Calculated properties

| Formula | System | Method | Remark | Result |
|---|---|---|---|---|
| clean Si(100)-p(2×2) with buckled dimers | C atom (in C2H6N; bonded to 3 H and N; one of 2 alike) of the adsorbed product of the step SiMe3(NMe2) → SiMe3* + NMe2*, adsorbate coverage of 0.85 per nm² | r²SCAN ΔSCF on r²SCAN+rVV10 geometries | not checked against measurements; the product may have lower forms | ΔBE(C 1s) vs. C bonded to 3 H and 1 N in Me3SiNMe2(g) -0.92 eV; C 1s core-level shift in the initial-state approximation, referenced to C bonded to 3 H and N in gaseous Me3SiNMe2 0.85 eV; final-state contribution to the C 1s core-level shift relative to C bonded to 3 H and N in gas-phase SiMe3(NMe2) -1.77 eV |
| pristine GaN(10-10) | surface Ga atom (bonded to 3 N, and to Cl of the adsorbate; 0.1 Å below the adsorbate-free surface's top heavy atom; one of 3 alike) beside the adsorbed product of the step HfCl4 → HfCl3* + Cl*, adsorbate coverage of 1.01 per nm² | r²SCAN ΔSCF on r²SCAN+rVV10 geometries | its lab check passed, but had no case like this; its calibration, in a metal, may not carry over; the product may have lower forms | Ga 2p3/2 core-electron binding energy (CEBE) from the adsorbate-free substrate's vacuum level on a scale anchored to one measured line 1121.95 eV |